Calculations on a titanium substitutional on silver in chalcopyrite silver aluminium telluride (substitution level 1/8) with PBEsol yield a total spin magnetic moment of the cell of 2.926 μ_B and a largest local magnetic moment (spin contribution) of 1.728 μ_B.
With HSE06, we obtain for a cobalt substitutional on platinum in cubic Laves phase EuPt2 (substitution level 1/16) (remark: doubtful) a total spin magnetic moment of the cell of 59.21 μ_B.